Within optPBE-vdW, ceria (CeO2) [Fm-3m] is found to have a wavenumber of the lowest-lying optical phonon at the Brillouin zone centre (negative if imaginary) of 260.8 1/cm. MgHg2S3 [Cc] (uniaxial strain ∥ [010]: +3.6%, transverse dimensions constant) was studied in HSE06, where its wavenumber of the lowest-lying optical phonon at the Brillouin zone centre (negative if imaginary) equals 29.14 1/cm.